Calculated properties

MoP (P-6m2, No. 187), point defect K_Mo
functional: PBEsol on r2SCAN geometries
remark: not checked against measurements
solution energy of K relative to bulk K and bulk Mo: 5.41 eV

non-crystalline In-Ga oxide of metal composition In:Ga = 3:1, In atom (bonded to 6 O at 2.14 to 2.29 Å), defect-free, quenched sample 7
functional: r2SCAN with semicore states
remark: such values missed their lab check, which had only other elements; a learned potential made the glass; the sign means little, as η is near 1
quadrupole coupling constant C_Q of ¹¹⁵In: 165 MHz

diffusion of the N self-interstitial along the (10-13) twin boundary in WC-type TaN
functional: r2SCAN meta-GGA
remark: not checked against measurements
Em along [1-210]: 1.06 eV
Em along [30-3-2]: 4.51 eV
minimum migration barrier over directions, relative to the bulk value: -1.64 eV
migration barrier in the easiest direction minus the bulk's, plus the segregation energy: -6.03 eV

GaSb(110) (clean surface), etch step *Ga + *SbH2 + HCl(g) → *Ga-Cl + SbH3(g) (HCl turning SbH2 into SbH3; once the site has reacted with 2 HCl), 1.58 nm² cell
functional: HSE06-D3(BJ)//r2SCAN+rVV10
remark: not checked against measurements; a higher saddle may lie on the way; the saddle covers only a later part of the step
activation barrier relative to the adsorbed reactants: 0.79 eV
transition-state energy relative to the separated reactants: 0.31 eV

Si(100)-(2×1) with Br-saturated dimers (1 Br on each dimer Si), one impact of a neutral 50 eV Ar atom, incident along the normal, on a line that passes 0.93 Å from Br 2.1 Å above the top and 0.70 Å from Si at the top, slab at 0 K, at the moment of the greatest force on the projectile
functional: RPBE on r2SCAN geometries
remark: not checked against measurements; one trajectory, not a mean
potential energy change ΔE_pot from the resting slab and far-off projectile: 22.67 eV

Ge4SeS3 (P-1), P on S's site, an ordered alloy, on the 2i site with 3 Ge neighbours at a mean 2.44 Å
functional: r2SCAN+rVV10
closest phosphorus–germanium distance, charge state 0: 2.41 Å
magnitude of the P displacement from its lattice site for defect charge 0: 0.14 Å
closest phosphorus–germanium distance, charge state -1: 2.43 Å
magnitude of the P displacement from its lattice site for defect charge -1: 0.14 Å

rutile TiO2 with 1 Sc for Ti and 1 interstitial Li in 16 formula units, lowest arrangement found, stress-free, space group P1
functional: r2SCAN+rVV10
remark: not checked against measurements; the rutile cell can't hold a distortion that may lower it
effective number of nearest neighbors around Sc: 6
maximum deviation of scandium from its ideal crystallographic position: 0.10 Å
maximum deviation of oxygen from its ideal crystallographic position: 0.24 Å
average Li bond length: 1.936 Å
shortest Li–X bond (X = any bonded atom): 1.817 Å
effective number of nearest neighbors around Li: 5

aqueous cleavage of the Si-O bond of Si(C6H5)(OH)2-OSiH3 (a cluster model of a low-k film or a silane's monolayer) by HF2⁻, 3 further explicit waters, etchant at 1 mol/L, associative path
functional: ωB97M-V/SMD//B3LYP-D4
remark: this method missed its lab check; the change with temperature is unreliable
Gibbs free energy barrier at 80 °C (largest rise from the reactants or any preceding minimum): 55.1 kJ/mol
log10 of the pseudo-first-order Eyring rate constant per bond in s⁻¹ at 80 °C and 1 mol/L etchant: 4.7

amorphous Cu50Zr50 with one Zr atom replaced by Au, mean over sites
functional: r2SCAN meta-GGA
remark: not checked against measurements; a learned potential made the glass; only 1 site gave a value
substitution energy relative to bulk Au and bulk Zr: -0.44 eV

amorphous-phase LaAlO3, reaction Al-O + HCl → Al-Cl + H-O of one molecule with one Al-O bond, at one 1.76 Å bond picked as typical, with the attacked Al bonded to 4 O, and the leaving O to 2 Al and 1 La at angles of 120° and 134° to the bond
functional: r2SCAN on r2SCAN+rVV10 geometries
remark: the same calculation in r2SCAN+rVV10 missed its lab check on reaction energies; a learned potential made the glass; other bonds change too; the search is unsure in glasses with a metal; the molecule falls apart with no barrier; the attacked bond doesn't fully break
reaction energy relative to the gas-phase molecule and the pristine glass (negative = exothermic): 1.11 eV

zinc-blende SiGe (F-43m, No. 216), v_Si-B_Si complex, an ordered alloy, net spin 2 μB at charge -1 and 1 μB at charge -2
functional: r2SCAN meta-GGA
remark: the spin is unsure; the pair isn't bound at some charges; from an extrapolated curve; such barriers missed their lab check, and real ones can be far lower
classical barrier to hole trapping by the defect in charge state -2, from configuration-coordinate curves: 0.45 eV

fluorinated m-ZrO2(-111) with 18.0 F/nm², top Zr atom (originally bonded to 6 F; already out on the surface, 6.4 Å from its lattice site) carrying 3 CH3 (the surface has 3 F fewer), in a rebuilt form of the surface, 1.33 nm² cell
functional: r2SCAN+rVV10
remark: the surface has many rebuilt forms, and lower ones may exist; the surface is metastable, as it has a lower form
Bader charge of the Zr atom: 2.37 e
summed ligand Bader charge: -1.52 e
outward relaxation of the Zr atom: 0.08 Å
shortest Zr–surface bond length: 2.27 Å
remaining back-bond count of the Zr atom to the surface: 3

cubic BN (F-43m) with a 3.12% Se fraction on the N sublattice (2.7×10²¹ cm⁻³), periodic array of neutral dopants, at the undoped r2SCAN lattice, no spin-orbit coupling
functional: HSE06 on r2SCAN geometries
remark: not checked against measurements
Fermi energy above the conduction band edge for jellium doping of the pure host to the same electron density: 0.790 eV

Au_5 supported on the 0.5 ML (2×1) phase of O chemisorbed in the threefold hollows of Mo(110), lowest form found, unreacted with the surface
functional: r2SCAN+rVV10
remark: this method missed its lab check; a larger cell may hold a lower, longer shape
binding energy per atom relative to isolated adatoms (positive = bound): -0.04 eV
detachment energy of one atom to an isolated adatom: -0.27 eV
ΔE per atom relative to bulk metal: 0.53 eV
average binding energy per atom of the supported cluster, free-atom reference (positive = bound): 3.29 eV
fragmentation energy into adsorbed clusters of 3 and 2 atoms: -0.95 eV

MoO2Br* → MoO2* + Br* on the Mo/Si-terminated (110) surface of tetragonal MoSi2
functional: harmonic transition-state theory on optB88-vdW//rev-vdW-DF2
remark: the same calculation in rev-vdW-DF2 missed its lab check on barriers; no saddle, and the path may rise further
lg(k_fwd/s⁻¹) at 200 °C: 10.8
lg(k_fwd/s⁻¹) at 300 °C: 11.1
lg(k_fwd/s⁻¹) at 400 °C: 11.2
log10 of the reverse rate coefficient in s⁻¹ per surface site at 300 °C, for unit coverages of the reacting species: 11.2

OH⁻-driven scission of the Si–P bond of SiF3–PH2, a cluster model of P-doped silicon, in aqueous solution, 3 further explicit waters, etchant at 1 mol/L, associative path
functional: ωB97M-V/SMD//B3LYP-D4
remark: this method missed its lab check; no saddle was found, so a constrained structure stands in for it
electronic energy change from the isolated reactants to the first TS (silicon–oxygen bond formation and hydrogen transfer): -18.5 kJ/mol

Si3N4 on the polar faces of Al0.25Ga0.75N, N atom (bonded to 4 Si at 1.75 to 1.93 Å; 2.1 Å from the defect's centre; 4.2 Å into the amorphous Si3N4 from the interface at the N face (000-1) of Al0.25Ga0.75N) at an N vacancy (charge +1; 4.0 Å into the amorphous Si3N4 from the interface at the N face (000-1) of Al0.25Ga0.75N) in a stack
functional: HSE06 hybrid DFT
remark: one small model of the interface
N IAO charge (ground state): -1.02 e

Ir (Fm-3m), adsorbed atomic C on the (111) surface, unreconstructed, with the B step (close-packed, with a triangular microfacet), on the vicinal (332) surface with terraces 12.5 Å wide, one C per 8.1 Å of step
functional: DFT (PBEsol)
remark: the same calculation in r2SCAN+rVV10 missed its lab check
step-edge binding energy Eb (most favourable terrace site to most favourable step site, positive for attraction to the step): 0.19 eV
shift in step-edge energy per unit length for terrace-to-step transfer of carbon: -23 meV/Å
log10 enrichment factor of the preferred step site over the preferred terrace site from dilute-limit Boltzmann statistics at 25 °C: 3.2
log10 enrichment factor of the preferred step site over the preferred terrace site from dilute-limit Boltzmann statistics at 200 °C: 2.0
log10 enrichment factor of the preferred step site over the preferred terrace site from dilute-limit Boltzmann statistics at 400 °C: 1.4

ZrSi2 (Cmcm, No. 63), V_Zr–B complex
functional: RPBE on rescaled r2SCAN geometries
remark: not checked against measurements
base-10 logarithm of the number of vacancies per host atom needed to bind half of the boron atoms at 100 °C: -21.0
base-10 logarithm of the number of vacancies per host atom needed to bind half of the boron atoms at 400 °C: -12.1
base-10 logarithm of the number of vacancies per host atom needed to bind half of the boron atoms at 800 °C: -8.0

additional vanadium atom in the amorphous Ta50C25N25 matrix, relaxed from the largest voids, mean over sites
functional: PBEsol on r2SCAN geometries
remark: not checked against measurements; a learned potential made the glass; an estimate, as the glass settled further at some sites; the glass settled further at some sites
solution energy with bulk vanadium as the reference state: -1.06 eV

HfO2/SiO2 on strained Si0.75Ge0.25(001) lattice-matched in plane to Si, Si atom (bonded to 1 Cl at 2.07 Å, 2 Si at 2.36 to 2.43 Å and 1 Ge at 2.41 Å; bonded to the added Cl; 0.5 Å into the Si0.75Ge0.25 from the Si0.75Ge0.25/SiO2 interface at the channel's upper face) at a Si dangling bond (backed by two Si and one Ge) with added Cl (charge 0; 0.5 Å into the amorphous SiO2 from the Si0.75Ge0.25/SiO2 interface at the channel's upper face) in a stack
functional: r2SCAN ΔSCF on HSE06 geometries
remark: atoms' shifts narrowly missed their lab check; one small model of the interface; the alloy is an ordered stand-in; the frozen core made Si's shifts 12% too large in test molecules
ΔEB(Si 2p) relative to the same atom in the defect-free system: 0.71 eV

inner-sphere complexation of [Hg(H2O)6]²⁺ with Br⁻ in water to give [HgBr(H2O)5]⁺ and H2O
functional: PBE0-D3(BJ)/SMD//B3LYP-D4 with 12 explicit outer waters
remark: the same calculation in ωB97M-V/SMD missed its lab check; the method's mean absolute error on like measurements is 3.3 log units
log stability constant (log₁₀ K) at 25 °C: 8.7

the second transition state in the aqueous cleavage of the Si-O bond of SiF3-OSi(OH)3 (a cluster model of SiO2) by HF2⁻, no further explicit waters, etchant at 1 mol/L, associative path; at this point: Si-F forms and H transfer
functional: B3LYP-D4/C-PCM
length of the Si–O bond to the leaving group: 1.829 Å
magnitude of the imaginary frequency ν‡: 824 cm^-1
length of the forming Si–F bond: 2.093 Å
∠(forming bond, bond to LG): 69 degrees

diamond-cubic Ge, S_Ge-In_Ge complex, at the measured lattice, charge 0, spin 1/2, about C3v symmetry, nucleus: Ge with 4 Ge at 2.45 to 2.46 Å, 9.8 Å from the atom with the most spin, mean of 3 alike
functional: PBEsol on HSE06 geometries
remark: the cell is far too small for this state; sensitive to the k-mesh; rough, as it's sensitive to the k-mesh; the isotropic part lacks core polarization
isotropic hyperfine coupling A_iso of the ⁷³Ge nucleus: -8.60 MHz
⁷³Ge axial hyperfine parameter b (defined by A∥ = a + 2b): -0.11 MHz